Task: estimate the PET-OMAD-S (machine-learned potential) result for potassium lutetium sulfide [R$\bar{3}$m].
Answer: formation energy -1.75 eV/atom

Task: estimate the DFT-r2SCAN result for NiPd$_3$Ge$_2$Si$_2$ [Pm].
Answer: density of states within about 0.4 eV of the Fermi level 0.274 states/eV per atom

Q: What does DFT-PBE give for the Zn$_{Cu}^{×}$ defect in Ca$_3$ZnCu$_2$O$_6$ [P2/m] (24-atom simulation cell)?
A: The density of states within about 0.4 eV of the Fermi level is 0.134 states/eV per atom.

Task: estimate the DFT-PBEsol result for B2 MgAu [Pm-3m].
Answer: density of states within about 0.4 eV of the Fermi level 0.276 states/eV per atom

Q: What does DFT (LDA) give for BaZrO3 [Imma]?
A: The calculated band gap is 3.12 eV.
Experimentally, BaZrO3 (cubic perovskite, Pm-3m) has a band gap of 5.3 eV.

Task: estimate the DFT (LDA) result for the (010) facet of GeSiN$_2$O [Cc] (11.3 Å thick layer).
Answer: ionization potential 6.80 eV

Q: What does HSE06@PBE give for the (100) facet of sodium tellurite [Pma2] (21.2 Å thick layer)?
A: The calculated band gap is 3.70 eV.

Q: What does DFT-PBE give for TiO2(B) [C2/m]?
A: The mean distance from Ti to its 5 nearest neighbours is 1.939 Å.